Relaxed structures from a DFT study of Rh at the Σ7 (321)[-111] symmetric tilt grain boundary in bcc Mo

They can include metastable forms and reference structures, such as a clean host or a free molecule. Learned potentials proposed many of the starting structures, and made any amorphous part.

A periodic cell (Mo149Rh), relaxed in r2SCAN with the first 20 atoms held:
150
Lattice="7.2764 6.8065 0 -6.3669 6.8065 0 0 0 25.7458" pbc="T T T"
Mo -0.894 1.156 0.536
Mo -4.533 7.961 0.536
Mo -1.804 7.962 0.536
Mo 0.925 7.962 0.536
Mo 3.654 7.962 0.536
Mo -1.869 3.673 0.943
Mo 0.859 3.672 0.943
Mo 3.588 3.673 0.943
Mo -0.05 10.479 0.943
Mo 2.678 10.479 0.943
Mo 0.036 1.312 23.963
Mo -3.602 8.119 23.963
Mo -0.873 8.119 23.963
Mo 1.855 8.119 23.963
Mo 4.584 8.119 23.963
Mo -2.767 5.698 24.999
Mo -0.039 5.698 24.999
Mo 2.69 5.698 24.999
Mo 5.419 5.698 24.999
Mo 1.78 12.504 24.999
Mo -5.473 5.996 2.047
Mo -2.744 5.996 2.045
Mo -0.015 5.997 2.047
Mo 2.715 5.996 2.046
Mo 5.442 5.996 2.047
Mo -0.019 1.682 2.901
Mo -3.657 8.489 2.9
Mo -0.928 8.488 2.901
Mo 1.8 8.488 2.901
Mo 4.529 8.488 2.901
Mo -3.647 4.067 3.64
Mo -0.919 4.067 3.638
Mo 1.811 4.067 3.641
Mo -1.826 10.873 3.639
Mo 0.901 10.873 3.641
Mo -4.577 6.5 4.542
Mo -1.847 6.5 4.542
Mo 0.882 6.5 4.541
Mo 3.609 6.5 4.545
Mo 6.338 6.499 4.543
Mo -1.847 2.133 5.379
Mo 0.883 2.132 5.376
Mo -2.754 8.94 5.377
Mo -0.024 8.94 5.38
Mo 2.701 8.94 5.38
Mo -2.748 4.551 6.196
Mo -0.014 4.552 6.2
Mo 2.715 4.551 6.194
Mo -0.928 11.357 6.199
Mo 1.798 11.358 6.2
Mo -0.024 0.185 7.058
Mo -3.659 6.991 7.054
Mo -0.927 6.992 7.054
Mo 1.801 6.992 7.061
Mo 4.526 6.991 7.061
Mo -0.933 2.611 7.92
Mo 1.797 2.612 7.917
Mo -1.836 9.42 7.925
Mo 0.888 9.418 7.93
Mo 3.612 9.416 7.928
Mo -4.569 5.026 8.708
Mo -1.831 5.025 8.703
Mo 0.896 5.019 8.695
Mo 3.621 5.023 8.724
Mo -0.026 11.828 8.724
Mo -5.469 7.486 9.564
Mo -2.734 7.493 9.559
Mo -0.002 7.488 9.578
Mo 2.714 7.472 9.584
Mo 5.44 7.482 9.58
Mo -2.735 3.067 10.517
Mo -0.013 3.067 10.517
Mo 2.715 3.069 10.508
Mo -0.915 9.871 10.547
Mo 1.82 9.866 10.551
Mo -3.673 5.475 11.094
Mo -0.948 5.473 11.096
Mo 1.766 5.464 11.128
Mo 4.472 5.469 11.143
Mo 0.862 12.281 11.113
Mo -0.865 1.126 12.12
Mo -4.526 7.92 12.101
Mo -1.792 7.918 12.127
Mo 0.97 7.889 12.141
Mo 3.722 7.933 12.168
Mo -2.771 5.691 13.418
Mo -0.069 5.673 13.422
Rh 2.692 5.71 13.437
Mo 5.474 5.698 13.419
Mo 1.83 12.494 13.415
Mo -2.614 9.977 13.677
Mo -1.744 3.176 13.803
Mo 0.999 3.213 13.779
Mo 0.065 9.957 13.775
Mo 2.792 9.959 13.803
Mo -1.796 7.644 14.912
Mo 0.955 7.62 14.896
Mo -4.519 7.674 14.902
Mo 3.689 7.663 14.896
Mo 6.399 7.66 14.908
Mo 4.54 5.153 15.725
Mo -3.614 5.141 15.772
Mo -0.89 5.139 15.773
Mo 1.822 5.132 15.769
Mo 0.929 11.95 15.755
Mo 0.008 2.756 16.506
Mo 2.737 2.775 16.493
Mo -0.896 9.562 16.475
Mo 1.832 9.56 16.494
Mo 4.558 9.567 16.521
Mo -5.425 7.125 17.402
Mo -2.702 7.13 17.405
Mo 0.031 7.126 17.398
Mo 2.754 7.115 17.398
Mo 5.487 7.12 17.397
Mo -1.796 4.68 18.243
Mo 3.663 4.68 18.231
Mo 0.015 11.488 18.223
Mo 2.747 11.489 18.242
Mo 0.929 4.674 18.259
Mo -0.896 2.255 19.062
Mo 1.834 2.258 19.06
Mo -1.804 9.066 19.053
Mo 0.921 9.065 19.054
Mo 3.65 9.061 19.055
Mo -3.622 6.619 19.917
Mo -0.894 6.621 19.919
Mo 1.838 6.62 19.914
Mo 4.566 6.617 19.916
Mo 0.925 13.425 19.915
Mo -2.713 4.186 20.788
Mo 0.018 4.187 20.784
Mo 2.75 4.186 20.787
Mo -0.891 10.993 20.785
Mo 1.833 10.992 20.781
Mo 0.918 1.774 21.572
Mo -2.72 8.583 21.569
Mo 0.008 8.581 21.567
Mo 2.736 8.581 21.569
Mo 5.465 8.58 21.569
Mo -4.545 6.109 22.432
Mo -1.817 6.108 22.431
Mo 0.913 6.109 22.433
Mo 3.64 6.108 22.431
Mo 6.37 6.108 22.431
Mo -0.916 3.729 23.404
Mo 1.812 3.73 23.4
Mo -1.826 10.535 23.402
Mo 0.902 10.536 23.401
Mo 3.631 10.536 23.4

A periodic cell (Mo149Rh), relaxed in r2SCAN with the first 20 atoms held:
150
Lattice="7.2764 6.8065 0 -6.3669 6.8065 0 0 0 25.7458" pbc="T T T"
Mo -0.894 1.156 0.536
Mo -4.533 7.961 0.536
Mo -1.804 7.962 0.536
Mo 0.925 7.962 0.536
Mo 3.654 7.962 0.536
Mo -1.869 3.673 0.943
Mo 0.859 3.672 0.943
Mo 3.588 3.673 0.943
Mo -0.05 10.479 0.943
Mo 2.678 10.479 0.943
Mo 0.036 1.312 23.963
Mo -3.602 8.119 23.963
Mo -0.873 8.119 23.963
Mo 1.855 8.119 23.963
Mo 4.584 8.119 23.963
Mo -2.767 5.698 24.999
Mo -0.039 5.698 24.999
Mo 2.69 5.698 24.999
Mo 5.419 5.698 24.999
Mo 1.78 12.504 24.999
Mo -5.481 6.01 2.048
Mo -2.752 6.011 2.047
Mo -0.024 6.011 2.046
Mo 2.707 6.012 2.045
Mo 5.434 6.011 2.047
Mo -0.029 1.706 2.898
Mo -3.667 8.511 2.897
Mo -0.938 8.515 2.898
Mo 1.791 8.514 2.9
Mo 4.52 8.515 2.897
Mo -3.66 4.095 3.643
Mo -0.93 4.095 3.637
Mo 1.801 4.093 3.638
Mo -1.835 10.9 3.637
Mo 0.892 10.901 3.64
Mo -4.589 6.535 4.541
Mo -1.861 6.534 4.541
Mo 0.869 6.538 4.539
Mo 3.598 6.537 4.54
Mo 6.326 6.536 4.542
Mo -1.86 2.173 5.379
Mo 0.871 2.174 5.375
Mo -2.768 8.981 5.379
Mo -0.041 8.985 5.379
Mo 2.688 8.984 5.379
Mo -2.765 4.603 6.194
Mo -0.031 4.596 6.189
Mo 2.698 4.596 6.176
Mo -0.939 11.403 6.194
Mo 1.776 11.408 6.211
Mo -0.035 0.233 7.058
Mo -3.674 7.046 7.056
Mo 4.512 7.041 7.058
Mo -0.946 7.054 7.055
Mo 1.781 7.054 7.053
Mo -0.945 2.676 7.911
Mo 1.776 2.666 7.926
Mo -1.858 9.488 7.935
Mo 0.874 9.48 7.944
Mo 3.6 9.476 7.93
Mo -4.585 5.086 8.711
Mo -1.842 5.079 8.689
Mo 0.879 5.08 8.681
Mo 3.573 5.057 8.653
Mo -0.069 11.898 8.739
Mo 2.723 7.54 9.568
Mo -5.472 7.572 9.573
Mo -2.749 7.582 9.57
Mo -0.032 7.565 9.569
Mo 5.457 7.58 9.569
Mo -2.749 3.12 10.538
Mo -0.002 3.123 10.556
Mo 2.745 3.172 10.579
Mo -0.906 9.931 10.622
Mo 1.8 9.935 10.556
Mo 1.711 5.558 11.049
Rh 4.454 5.63 11.014
Mo -3.67 5.549 11.076
Mo -0.986 5.537 11.069
Mo 0.868 12.35 11.097
Mo -0.913 1.11 12.123
Mo -4.525 7.933 12.131
Mo -1.788 7.94 12.143
Mo 0.954 7.915 12.128
Mo 3.639 7.97 12.138
Mo 5.486 5.518 13.346
Mo 2.773 5.598 13.323
Mo -2.746 5.629 13.398
Mo 0.009 5.614 13.375
Mo 1.826 12.431 13.4
Mo -1.763 3.119 13.83
Mo 0.96 3.103 13.828
Mo 0.049 9.919 13.842
Mo 2.8 9.918 13.847
Mo -2.688 9.896 13.852
Mo -4.526 7.576 14.919
Mo -1.784 7.572 14.92
Mo 0.951 7.562 14.9
Mo 3.673 7.557 14.889
Mo 6.385 7.555 14.89
Mo 1.849 5.087 15.735
Mo 4.583 5.087 15.718
Mo -3.608 5.089 15.77
Mo -0.881 5.087 15.756
Mo 0.941 11.894 15.767
Mo 0.016 2.7 16.504
Mo 2.748 2.702 16.512
Mo -0.886 9.502 16.508
Mo 1.841 9.499 16.506
Mo 4.57 9.501 16.503
Mo -5.425 7.074 17.405
Mo -2.693 7.073 17.409
Mo 0.041 7.067 17.403
Mo 2.77 7.065 17.392
Mo 5.493 7.069 17.395
Mo -1.784 4.631 18.241
Mo 0.943 4.633 18.236
Mo 3.668 4.633 18.237
Mo 0.027 11.439 18.235
Mo 2.762 11.437 18.242
Mo -0.889 2.216 19.058
Mo 1.839 2.216 19.06
Mo -1.797 9.023 19.061
Mo 0.933 9.02 19.057
Mo 3.66 9.02 19.057
Mo -3.615 6.583 19.919
Mo -0.885 6.583 19.918
Mo 1.843 6.583 19.917
Mo 4.571 6.583 19.915
Mo 0.931 13.389 19.918
Mo -2.706 4.158 20.788
Mo 0.023 4.158 20.788
Mo 2.752 4.159 20.784
Mo -0.886 10.964 20.788
Mo 1.841 10.964 20.788
Mo 0.922 1.751 21.569
Mo -2.717 8.557 21.569
Mo 0.013 8.556 21.569
Mo 2.741 8.556 21.569
Mo 5.469 8.555 21.569
Mo -4.542 6.092 22.435
Mo -1.813 6.093 22.435
Mo 0.916 6.093 22.434
Mo 3.643 6.092 22.434
Mo 6.372 6.093 22.434
Mo -0.913 3.722 23.406
Mo 1.815 3.721 23.408
Mo -1.823 10.528 23.402
Mo 0.906 10.528 23.406
Mo 3.635 10.527 23.406

A periodic cell (Mo149Rh), relaxed in r2SCAN with the first 20 atoms held:
150
Lattice="7.2764 6.8065 0 -6.3669 6.8065 0 0 0 25.7458" pbc="T T T"
Mo -0.894 1.156 0.536
Mo -4.533 7.961 0.536
Mo -1.804 7.962 0.536
Mo 0.925 7.962 0.536
Mo 3.654 7.962 0.536
Mo -1.869 3.673 0.943
Mo 0.859 3.672 0.943
Mo 3.588 3.673 0.943
Mo -0.05 10.479 0.943
Mo 2.678 10.479 0.943
Mo 0.036 1.312 23.963
Mo -3.602 8.119 23.963
Mo -0.873 8.119 23.963
Mo 1.855 8.119 23.963
Mo 4.584 8.119 23.963
Mo -2.767 5.698 24.999
Mo -0.039 5.698 24.999
Mo 2.69 5.698 24.999
Mo 5.419 5.698 24.999
Mo 1.78 12.504 24.999
Mo -5.469 5.997 2.046
Mo -2.74 5.997 2.045
Mo -0.012 5.996 2.046
Mo 2.717 5.997 2.046
Mo 5.445 5.996 2.046
Mo -0.015 1.683 2.9
Mo -3.653 8.49 2.899
Mo -0.925 8.488 2.901
Mo 1.804 8.489 2.901
Mo 4.533 8.489 2.9
Mo -3.641 4.068 3.638
Mo -0.913 4.069 3.64
Mo 1.816 4.068 3.64
Mo -1.823 10.874 3.64
Mo 0.905 10.874 3.64
Mo -4.568 6.502 4.541
Mo -1.84 6.502 4.543
Mo 0.887 6.503 4.544
Mo 3.614 6.503 4.545
Mo 6.344 6.503 4.539
Mo -1.838 2.137 5.376
Mo 0.892 2.136 5.377
Mo -2.747 8.942 5.381
Mo -0.02 8.942 5.379
Mo 2.708 8.943 5.376
Mo -2.735 4.555 6.198
Mo -0.006 4.555 6.199
Mo 2.718 4.553 6.197
Mo -0.919 11.36 6.197
Mo 1.811 11.362 6.193
Mo -0.009 0.19 7.054
Mo -3.649 6.995 7.052
Mo -0.918 6.996 7.065
Mo 1.801 6.997 7.066
Mo 4.535 6.997 7.051
Mo -0.917 2.617 7.919
Mo 1.814 2.614 7.928
Mo -1.83 9.422 7.933
Mo 0.9 9.42 7.925
Mo 3.626 9.422 7.917
Mo -4.552 5.027 8.701
Mo -1.819 5.03 8.708
Mo 0.912 5.021 8.723
Mo 3.633 5.024 8.707
Mo -0.004 11.845 8.695
Mo -5.451 7.5 9.576
Mo -2.734 7.494 9.568
Mo -0.015 7.493 9.599
Mo 2.731 7.484 9.569
Mo 5.458 7.494 9.563
Mo -2.724 3.068 10.516
Mo 0.012 3.058 10.519
Mo -0.88 9.897 10.51
Mo 1.829 9.881 10.529
Mo 2.762 3.036 10.578
Mo -0.951 5.447 11.1
Mo -3.668 5.488 11.095
Mo 1.786 5.465 11.11
Mo 4.518 5.463 11.102
Mo 0.881 12.288 11.088
Mo -0.88 1.114 12.122
Mo -4.549 7.892 12.135
Mo 1.019 7.933 12.119
Mo 3.689 7.924 12.125
Rh -1.715 7.959 12.126
Mo -2.79 5.682 13.417
Mo 2.71 5.7 13.425
Mo 5.449 5.676 13.414
Mo -0.042 5.774 13.407
Mo 1.784 12.471 13.414
Mo 0.042 9.941 13.742
Mo -1.762 3.2 13.79
Mo 0.958 3.181 13.773
Mo -2.731 9.994 13.79
Mo 2.771 9.969 13.804
Mo -4.549 7.645 14.918
Mo -1.822 7.674 14.852
Mo 0.935 7.653 14.926
Mo 3.662 7.652 14.918
Mo 6.374 7.65 14.912
Mo 1.818 5.148 15.762
Mo 4.558 5.136 15.761
Mo -3.62 5.151 15.758
Mo -0.902 5.152 15.753
Mo 0.92 11.944 15.774
Mo 0.001 2.762 16.5
Mo 2.726 2.759 16.489
Mo -0.916 9.557 16.494
Mo 1.818 9.567 16.503
Mo 4.552 9.569 16.506
Mo -5.44 7.124 17.408
Mo -2.717 7.126 17.405
Mo 0.005 7.128 17.395
Mo 2.752 7.123 17.408
Mo 5.48 7.125 17.408
Mo -1.803 4.681 18.237
Mo 0.923 4.681 18.241
Mo 3.654 4.682 18.237
Mo 0.014 11.485 18.243
Mo 2.743 11.486 18.246
Mo -0.902 2.258 19.059
Mo 1.824 2.26 19.06
Mo -1.815 9.065 19.055
Mo 0.915 9.064 19.058
Mo 3.644 9.066 19.059
Mo -3.626 6.62 19.915
Mo -0.9 6.621 19.918
Mo 1.828 6.62 19.915
Mo 4.559 6.618 19.92
Mo 0.921 13.426 19.921
Mo -2.715 4.188 20.788
Mo 0.012 4.189 20.786
Mo 2.741 4.187 20.786
Mo -0.898 10.993 20.787
Mo 1.833 10.993 20.785
Mo 0.915 1.775 21.569
Mo -2.725 8.581 21.571
Mo 0.003 8.582 21.569
Mo 2.732 8.581 21.57
Mo 5.462 8.582 21.57
Mo -4.548 6.108 22.434
Mo -1.819 6.109 22.431
Mo 0.909 6.108 22.433
Mo 3.637 6.109 22.433
Mo 6.367 6.108 22.433
Mo -0.918 3.73 23.402
Mo 1.81 3.729 23.403
Mo -1.828 10.536 23.402
Mo 0.9 10.536 23.405
Mo 3.629 10.537 23.401

A periodic cell (Mo149Rh), relaxed in r2SCAN with the first 20 atoms held:
150
Lattice="7.2764 6.8065 0 -6.3669 6.8065 0 0 0 25.7458" pbc="T T T"
Mo -0.894 1.156 0.536
Mo -4.533 7.961 0.536
Mo -1.804 7.962 0.536
Mo 0.925 7.962 0.536
Mo 3.654 7.962 0.536
Mo -1.869 3.673 0.943
Mo 0.859 3.672 0.943
Mo 3.588 3.673 0.943
Mo -0.05 10.479 0.943
Mo 2.678 10.479 0.943
Mo 0.036 1.312 23.963
Mo -3.602 8.119 23.963
Mo -0.873 8.119 23.963
Mo 1.855 8.119 23.963
Mo 4.584 8.119 23.963
Mo -2.767 5.698 24.999
Mo -0.039 5.698 24.999
Mo 2.69 5.698 24.999
Mo 5.419 5.698 24.999
Mo 1.78 12.504 24.999
Mo -5.475 5.992 2.046
Mo -2.746 5.992 2.045
Mo -0.018 5.992 2.047
Mo 2.711 5.992 2.046
Mo 5.439 5.991 2.045
Mo -0.021 1.675 2.9
Mo -3.659 8.481 2.901
Mo -0.93 8.481 2.902
Mo 1.798 8.481 2.902
Mo 4.526 8.481 2.902
Mo -3.65 4.06 3.639
Mo -0.922 4.06 3.639
Mo 1.806 4.059 3.639
Mo -1.832 10.866 3.641
Mo 0.897 10.866 3.638
Mo -4.58 6.49 4.541
Mo -1.851 6.491 4.545
Mo 0.877 6.49 4.545
Mo 3.604 6.49 4.544
Mo 6.334 6.49 4.542
Mo -1.852 2.122 5.377
Mo 0.88 2.122 5.379
Mo -2.758 8.928 5.378
Mo -0.031 8.929 5.378
Mo 2.695 8.929 5.38
Mo -2.749 4.539 6.199
Mo -0.023 4.539 6.202
Mo 2.705 4.538 6.199
Mo -0.934 11.344 6.198
Mo 1.797 11.345 6.199
Mo -0.028 0.169 7.051
Mo -3.661 6.976 7.056
Mo -0.934 6.977 7.062
Mo 1.79 6.977 7.063
Mo 4.517 6.978 7.055
Mo -0.938 2.596 7.919
Mo 1.791 2.594 7.917
Mo -1.847 9.399 7.925
Mo 0.877 9.4 7.928
Mo 3.606 9.404 7.921
Mo -4.571 5.006 8.705
Mo -1.838 5.008 8.722
Mo 0.887 5.008 8.722
Mo 3.608 5.005 8.719
Mo -0.033 11.813 8.707
Mo -5.478 7.458 9.557
Mo -2.744 7.461 9.569
Mo -0.023 7.459 9.592
Mo 2.708 7.463 9.576
Mo 5.435 7.47 9.564
Mo -2.746 3.047 10.517
Mo -0.024 3.045 10.508
Mo 2.705 3.033 10.514
Mo -0.936 9.845 10.548
Mo 1.799 9.862 10.52
Mo -0.949 5.438 11.149
Mo 4.481 5.441 11.115
Mo -3.675 5.455 11.12
Mo 0.855 12.257 11.093
Mo 1.761 5.427 11.154
Mo -0.904 1.09 12.11
Mo -4.554 7.886 12.08
Mo 0.942 7.921 12.121
Mo 3.659 7.91 12.113
Mo -1.82 7.913 12.175
Mo -2.8 5.699 13.437
Mo 5.442 5.679 13.421
Mo 1.776 12.477 13.417
Mo -0.06 5.812 13.48
Mo 2.695 5.759 13.461
Mo -2.733 10.035 13.521
Mo -1.766 3.218 13.733
Mo 0.957 3.222 13.716
Mo 0.008 9.931 13.832
Mo 2.777 9.98 13.787
Mo -4.541 7.674 14.852
Rh -1.728 7.703 14.92
Mo 0.995 7.696 14.95
Mo 3.699 7.688 14.919
Mo 6.393 7.676 14.898
Mo -0.896 5.145 15.772
Mo -3.607 5.176 15.773
Mo 1.843 5.162 15.775
Mo 4.574 5.154 15.773
Mo 0.938 11.976 15.772
Mo 2.782 2.747 16.436
Mo 0.034 2.767 16.486
Mo -0.877 9.618 16.516
Mo 1.848 9.591 16.518
Mo 4.568 9.588 16.506
Mo -2.706 7.147 17.416
Mo 2.772 7.14 17.414
Mo 5.504 7.146 17.408
Mo -5.413 7.155 17.384
Mo 0.015 7.151 17.385
Mo -1.786 4.698 18.241
Mo 0.949 4.687 18.222
Mo 3.672 4.696 18.243
Mo 2.759 11.504 18.243
Mo 0.036 11.517 18.252
Mo 1.843 2.275 19.05
Mo -1.799 9.081 19.046
Mo -0.884 2.277 19.056
Mo 0.933 9.078 19.061
Mo 3.664 9.078 19.066
Mo -3.616 6.635 19.919
Mo -0.885 6.631 19.912
Mo 1.835 6.635 19.908
Mo 4.572 6.634 19.921
Mo 0.937 13.443 19.916
Mo -2.705 4.199 20.783
Mo 0.026 4.197 20.783
Mo 2.75 4.196 20.782
Mo -0.886 11.004 20.785
Mo 1.843 11.004 20.789
Mo 0.922 1.784 21.567
Mo -2.717 8.591 21.564
Mo 0.011 8.59 21.569
Mo 2.741 8.59 21.572
Mo 5.472 8.591 21.571
Mo -4.54 6.116 22.431
Mo -1.812 6.116 22.429
Mo 0.916 6.114 22.43
Mo 3.642 6.116 22.429
Mo 6.372 6.115 22.433
Mo -0.915 3.733 23.397
Mo 1.815 3.732 23.4
Mo -1.825 10.539 23.4
Mo 0.904 10.54 23.4
Mo 3.633 10.54 23.402

A periodic cell (Mo149Rh), relaxed in r2SCAN with the first 20 atoms held:
150
Lattice="7.2764 6.8065 0 -6.3669 6.8065 0 0 0 25.7458" pbc="T T T"
Mo -0.894 1.156 0.536
Mo -4.533 7.961 0.536
Mo -1.804 7.962 0.536
Mo 0.925 7.962 0.536
Mo 3.654 7.962 0.536
Mo -1.869 3.673 0.943
Mo 0.859 3.672 0.943
Mo 3.588 3.673 0.943
Mo -0.05 10.479 0.943
Mo 2.678 10.479 0.943
Mo 0.036 1.312 23.963
Mo -3.602 8.119 23.963
Mo -0.873 8.119 23.963
Mo 1.855 8.119 23.963
Mo 4.584 8.119 23.963
Mo -2.767 5.698 24.999
Mo -0.039 5.698 24.999
Mo 2.69 5.698 24.999
Mo 5.419 5.698 24.999
Mo 1.78 12.504 24.999
Mo -5.474 5.998 2.045
Mo -2.746 5.999 2.044
Mo -0.017 5.998 2.045
Mo 2.712 5.998 2.044
Mo 5.441 5.998 2.044
Mo -0.02 1.687 2.898
Mo -3.658 8.493 2.898
Mo -0.93 8.493 2.898
Mo 1.798 8.492 2.899
Mo 4.527 8.492 2.899
Mo -3.649 4.072 3.637
Mo -0.921 4.072 3.637
Mo 1.808 4.072 3.638
Mo -1.83 10.879 3.637
Mo 0.899 10.879 3.639
Mo -4.578 6.507 4.539
Mo -1.849 6.507 4.54
Mo 0.879 6.507 4.54
Mo 3.607 6.507 4.539
Mo 6.337 6.507 4.54
Mo -1.848 2.142 5.375
Mo 0.882 2.141 5.375
Mo -2.758 8.948 5.374
Mo -0.03 8.949 5.375
Mo 2.699 8.949 5.376
Mo -2.748 4.56 6.195
Mo -0.021 4.559 6.194
Mo 2.709 4.559 6.191
Mo -0.93 11.367 6.192
Mo 1.801 11.366 6.193
Mo -0.023 0.197 7.051
Mo -3.659 7.001 7.053
Mo -0.933 7.002 7.053
Mo 1.792 7.003 7.05
Mo 4.524 7.003 7.051
Mo -0.933 2.621 7.919
Mo 1.795 2.621 7.919
Mo -1.844 9.428 7.921
Mo 0.881 9.432 7.92
Mo 3.613 9.428 7.92
Mo -4.564 5.034 8.705
Mo -1.838 5.031 8.705
Mo 0.892 5.032 8.702
Mo 3.616 5.035 8.697
Mo -0.017 11.84 8.699
Mo -5.465 7.499 9.568
Mo -2.737 7.495 9.574
Mo -0.016 7.498 9.57
Mo 2.707 7.504 9.564
Mo 5.444 7.503 9.565
Mo -2.737 3.059 10.53
Mo -0.012 3.071 10.527
Mo 2.726 3.075 10.523
Mo -0.913 9.89 10.525
Mo 1.813 9.877 10.531
Mo -3.681 5.476 11.105
Mo -0.954 5.468 11.099
Mo 1.768 5.479 11.104
Mo 4.488 5.495 11.077
Mo 0.864 12.295 11.091
Mo -0.885 1.093 12.135
Mo -4.539 7.913 12.108
Mo -1.8 7.92 12.126
Mo 0.92 7.922 12.127
Mo 3.648 7.884 12.129
Mo 5.415 5.565 13.397
Mo -2.746 5.704 13.417
Mo -0.029 5.688 13.423
Mo 2.688 5.654 13.42
Mo 1.786 12.473 13.41
Rh -2.764 9.869 13.593
Mo -1.777 3.146 13.798
Mo 0.874 3.194 13.823
Mo 2.771 9.967 13.802
Mo 0.096 9.919 13.86
Mo -1.79 7.642 14.93
Mo 0.939 7.63 14.931
Mo 3.653 7.612 14.903
Mo 6.369 7.604 14.901
Mo -4.517 7.673 14.871
Mo -3.624 5.132 15.762
Mo -0.901 5.124 15.775
Mo 1.831 5.135 15.783
Mo 4.555 5.112 15.762
Mo 0.934 11.938 15.767
Mo 0.008 2.742 16.493
Mo 2.752 2.749 16.506
Mo 1.841 9.547 16.52
Mo 4.558 9.545 16.502
Mo -0.891 9.55 16.521
Mo -5.427 7.117 17.396
Mo -2.703 7.116 17.399
Mo 0.029 7.109 17.419
Mo 2.763 7.109 17.413
Mo 5.489 7.112 17.402
Mo -1.797 4.667 18.243
Mo 0.935 4.667 18.243
Mo 3.665 4.668 18.25
Mo 0.027 11.478 18.241
Mo 2.757 11.479 18.244
Mo -0.894 2.249 19.058
Mo 1.832 2.248 19.06
Mo -1.803 9.057 19.063
Mo 0.925 9.055 19.064
Mo 3.658 9.053 19.065
Mo -3.62 6.614 19.917
Mo -0.893 6.609 19.922
Mo 1.837 6.611 19.925
Mo 4.569 6.61 19.92
Mo 0.929 13.42 19.918
Mo -2.711 4.18 20.788
Mo 0.018 4.178 20.791
Mo 2.748 4.18 20.788
Mo -0.889 10.987 20.792
Mo 1.838 10.987 20.787
Mo 0.918 1.768 21.571
Mo -2.722 8.576 21.571
Mo 0.009 8.576 21.572
Mo 2.739 8.575 21.573
Mo 5.468 8.574 21.571
Mo -4.544 6.105 22.434
Mo -1.816 6.105 22.434
Mo 0.914 6.105 22.436
Mo 3.642 6.105 22.435
Mo 6.371 6.105 22.434
Mo -0.915 3.727 23.402
Mo 1.814 3.727 23.405
Mo -1.825 10.534 23.403
Mo 0.904 10.534 23.405
Mo 3.633 10.534 23.404
